Computed values

Ni8CuAu2 [C2/m] by optPBE-vdW (remark: doubtful: it includes the strain energy of another functional's geometry) => ΔE_f 0.09 eV/atom
Zn4Sn2SiGeN8 [Pm] by AM05 (remark: doubtful: it includes the strain energy of another functional's geometry) => Zn2SnGeN4–Zn2SnSiN4 mixing energy (Pmn21 endmembers as reference) 2.575 meV per atom
La2ZnPtO6 [P21/c], (010) surface, 11.4 Å film by HISS (remark: doubtful: it includes the strain energy of another functional's geometry) => surface formation energy 1.54 J/m^2
V2CrS6 [C2/m], ultrathin sheet, 2-layer-thick film by HSE06+D3(BJ) (remark: doubtful: the cells may differ in a second way, such as a distortion that only some of them made, so their differences needn't come from the stated change) => magnetization M 0.45 Bohr magnetons per atom
TiHf2NbC4 [P2/m], neutral Hf_Nb, 32-atom supercell, elemental reference states by MACE-MPA-0 (machine-learned potential) => defect formation energy -0.61 eV
(010) GeSi3C3Sn surface [Amm2], 6.9 Å thick film by optPBE-vdW (remark: doubtful: it includes the strain energy of another functional's geometry) => surface formation energy 1.44 J/m^2
Ba2SrS3, (100) surface slab, around 11 Å thick, {110} surface in the parent cubic setting, substitutional Pb on the outermost Ba sites by DFT-HSE06 => ionisation energy 5.10 eV
(010) Cs2PdSb2 surface [Cmcm], 22.6 Å thick film by DFT (LDA) => ionisation energy 2.59 eV
Sn3GeSe4S4 [P1] by r²SCAN+D3(BJ) => electron effective mass 0.29 m_0
NaBi3O4Br2 [Amm2], (110) surface, 7.8 Å film by DFT-HSE06 => calculated smallest direct gap 3.435 eV
Sn2PbGe2STe4 [P1] by DFT-r2SCAN => threshold energy for strong absorption (10 per micrometer) 1.171 eV, R at 589 nm 59.31 %, RI at 589 nm 4.640, optical extinction coefficient at a wavelength of 589 nm 3.716, RI at 193 nm 1.202, optical extinction coefficient at a wavelength of 193 nm 1.722
Zr2VN2 [C2/m] by DFT-r2SCAN => unit-cell edge length a 10.05 Å, lattice constant b 4.644 Å, length of lattice vector c 6.147 Å, mass density 6.721 g/cm³, average nearest-neighbor distance ⟨d_NN⟩ 2.076 Å, angle between the a and c axes of the conventional cell 115.7 deg